Simulation summary

According to r2SCAN, CaRu2Al9 [P6/mmm, No. 191] has a number of 4d electrons per ruthenium atom in filled states of 7.7, a normalized first moment of the occupied Ru 4d projected density of states about EF of -3.01 eV, a number of 3p electrons per aluminum atom in filled states of 2.2 and a normalized first moment of the occupied Al 3p projected density of states about EF of -3.78 eV.
According to r²SCAN+rVV10, CsBiZn2Cl8 [R-3, No. 148] has a Bi quadrupolar coupling constant CQ (absolute value) of 4.68 MHz, a highest Bi NQR frequency of 0.780 MHz, a Vzz at the Zn nucleus of -5.13 ×10²¹ V/m², a Zn quadrupolar asymmetry parameter ηQ of 0.00, a Zn quadrupolar coupling constant CQ (absolute value) of 15.1 MHz and a highest Zn NQR frequency of 4.54 MHz.
At the r2SCAN level, MgPt4Zn2Ge [P4/mmm, No. 123] shows a number of 5d electrons per platinum atom in filled states of 9.2, a normalized first moment of the occupied Pt 5d projected density of states about EF of -3.93 eV, a number of 3d electrons per zinc atom in filled states of 10, a normalized first moment of the occupied Zn 3d projected density of states about EF of -7.86 eV, a number of 4s electrons per germanium atom in filled states of 1.5 and a normalized first moment of the occupied Ge 4s projected density of states about EF of -9.90 eV.
According to r2SCAN, Sr2MgIrGa2 [Ibam, No. 72] has a ħω_p (intraband, unscreened) of 2.54 eV, a minimum Drude plasma frequency over polarization directions of 2.37 eV, a position of the lowest plasmon resonance of 11.56 eV, a −Re(ε)/Im(ε) at a wavelength of 633 nm of 0.00, an αs (opaque sample) of 48 % and a daylight transmittance of a 10 nm film of 31 %.
At the r²SCAN+U shifted to the HSE06 gap level, Na2MnFeF7 [Imma] shows a calculated absorption onset relative to the band gap of 0.02 eV, an E_onset (direct absorption, α = 10/μm) of 2.64 eV, a direct contribution to the absorption coefficient at 589 nm of 1.4 per μm and a photovoltaic efficiency limit of a 0.5 μm film from direct optical transitions of 18.7 %.
According to r2SCAN, BaPd3Al2 [P6/mmm] has an optical reflectivity R at 450 nm of 53 %, an optical reflectivity R at 550 nm of 64 %, an optical reflectivity R at 633 nm of 67 % and an optical reflectivity R at 650 nm of 68 %.
According to r2SCAN, AgBi2RuO6 [R3, No. 146] has a rigidity modulus of 14.6 GPa, an E of 41.6 GPa, a Poisson's ratio σ of 0.42, a ρ of 8.57 g/cm³, a hydrostatic bulk modulus of 69.9 GPa and a universal anisotropy of 8.0.
At the r²SCAN+U level, Fe3TiSb2(PO4)6 [P1, No. 1] shows a net spin moment with SOC of 4.00 μB per formula unit.
According to r2SCAN, La2OS2 [Cmc21, No. 36] has a number of 5d electrons per lanthanum atom in filled states of 1.5, a lanthanum 5d band centre (filled states only, valence band top at zero) of -2.28 eV, a number of 4f electrons per lanthanum atom in filled states of 0.2, a lanthanum 4f band centre (filled states only, valence band top at zero) of -1.18 eV, a number of 2p electrons per oxygen atom in filled states of 4.7 and an oxygen 2p band centre (filled states only, valence band top at zero) of -1.92 eV.
At the r2SCAN level, V6GaAl5 [Immm] shows an average net Bader charge per V atom of 0.30 e, an average net Bader charge per Ga atom of -1.18 e and an average net Bader charge per Al atom of -0.13 e.
According to r²SCAN+U, Co5Mn3O16 [Cm, No. 8] has a distance between the nearest cobalt and oxygen atoms of 1.83 angstrom and a distance between the nearest manganese and oxygen atoms of 1.87 angstrom.
According to r2SCAN, Sc3Mg3Pt2 [P-62m] has a number of 3d electrons per scandium atom in filled states of 2.0, a normalized first moment of the occupied Sc 3d projected density of states about EF of -2.03 eV, a number of 5d electrons per platinum atom in filled states of 9.1 and a normalized first moment of the occupied Pt 5d projected density of states about EF of -3.73 eV.
At the r²SCAN+rVV10 level, Er(OH)2Cl [P21/m] shows a Vzz at the Cl nucleus of -4.98 ×10²¹ V/m², a Cl quadrupolar asymmetry parameter ηQ of 0.52, a Cl quadrupolar coupling constant CQ (absolute value) of 9.83 MHz and a highest Cl NQR frequency of 5.13 MHz.
According to r2SCAN, Y4Ag3Au2 [P-3m1] has a number of 4d electrons per yttrium atom in filled states of 2.2, a normalized first moment of the occupied Y 4d projected density of states about EF of -2.24 eV, a number of 4d electrons per silver atom in filled states of 9.8, a normalized first moment of the occupied Ag 4d projected density of states about EF of -5.02 eV, a number of 5d electrons per gold atom in filled states of 9.5 and a normalized first moment of the occupied Au 5d projected density of states about EF of -5.28 eV.
At the r2SCAN level, MnCu3Au2 [Fddd, No. 70] shows an absolute local spin moment on Mn including SOC of 4.08 μ_B.
According to r²SCAN+rVV10, FrYCuS3 [Cmcm] has an atomic volume of 27 Å³ per atom.
According to r²SCAN+rVV10, C8H8CuN6O4 [P21/c] has a magnetisation μ0M of 0.044 T.
According to r²SCAN+U, CaCr2(PO4)2 [P-1, No. 2] has an electron effective mass along an axis tilted 7 degrees from [1−10] of 18 m₀ and an electron effective mass along an axis tilted 26 degrees from [11−1] of 38 m₀.
At the r²SCAN + SOC level, MgCdSeS [P3m1, No. 156] shows a r2SCAN+SOC band gap of 1.89 eV.
At the r²SCAN + SOC level, C5H4O2S3 [P21/c, No. 14] shows a valence-band spin splitting of 0.00 meV, a valence-band spin-splitting coefficient α of 0.00 eV Å, a CB spin splitting of 0.00 meV and a conduction-band spin-splitting constant α of 0.00 eV Å.
At the r²SCAN+rVV10 level, Ba2PdBi3 [Pmm2] shows an atomic volume of 35 Å³ per atom.
At the r²SCAN+rVV10 level, BaBr4 [P-1] shows an electron effective mass along an axis tilted 9 degrees from [1−1−1] of 0.95 m₀, an effective electron mass at 21° to the c direction of 13 m₀ and an electron effective mass along an axis tilted 21 degrees from [110] of 23 m₀.
According to r2SCAN, Zr3AuAl3Si2 [P-62m, No. 189] has a Zr 4d partial density of states at the Fermi level per eV per Zr atom of 1.37, an Au 5d partial density of states at the Fermi level per eV per Au atom of 0.076, an Al 3p partial density of states at the Fermi level per eV per Al atom of 0.13 and a Si 3p partial density of states at the Fermi level per eV per Si atom of 0.085.
At the r2SCAN level, LaTi4Se8 [R-3m, No. 166] shows a Vzz at the La nucleus of -7.26 ×10²¹ V/m², a La quadrupolar asymmetry parameter ηQ of 0.00, a La quadrupolar coupling constant CQ (absolute value) of 36.2 MHz and a highest La NQR frequency of 7.75 MHz.
According to r2SCAN, MnAl2Ge [Cmcm] has a rigidity modulus of 73.2 GPa, an E of 177 GPa, a Poisson's ratio σ of 0.21, a ρ of 5.06 g/cm³, a hydrostatic bulk modulus of 99.8 GPa and a universal anisotropy of 0.56.
According to r2SCAN, CsCl-type MnHg [Pm-3m] has an interband ε2 at 3 eV of 18 and an interband ε2 at 5 eV of 7.1.
At the HSE06 level, Ag2HgGeTeS3 [Cm] shows a calculated Eg (direct) of 0.88 eV, a calculated band gap including spin-orbit coupling of 0.80 eV and a calculated minimum direct band gap with spin-orbit coupling of 0.86 eV.
At the r2SCAN level, Sc4NiZn3 [P4/mmm] shows a rigidity modulus of 46.9 GPa, an E of 120 GPa, a Poisson's ratio σ of 0.28, a ρ of 5.10 g/cm³, a hydrostatic bulk modulus of 89.5 GPa and a universal anisotropy of 0.82.
According to r²SCAN+rVV10, C30H24N4O2 [P1, No. 1] has an electron DOS mass mde of 7.3 m₀, an effective density of states for electrons at T = 300 K of 4.9e+20 per cm³, an E_CB2 − E_CB1 of 0.47 eV, a mh* of 14 m₀, a hole density-of-states effective mass of 9.0 m₀ and a valence band effective density of states Nv at 300 K of 6.8e+20 per cm³.
At the r²SCAN+rVV10 level, Na2UPo3 [C2/m, No. 12] shows an atomic volume of 34 Å³ per atom.
According to r²SCAN shifted to the HSE06 gap, CaSnIrO6 [P-31c] has a calculated absorption onset relative to the band gap of 0.12 eV, an E_onset (direct absorption, α = 10/μm) of 2.21 eV, a direct contribution to the absorption coefficient at 589 nm of 7.0 per μm and a photovoltaic efficiency limit of a 0.5 μm film from direct optical transitions of 23.3 %.
At the r2SCAN level, BaPt3P [P4/nmm, No. 129] shows a real part of the dielectric function at 633 nm of 2.1 and an imaginary part of the dielectric constant at a wavelength of 633 nm of 22.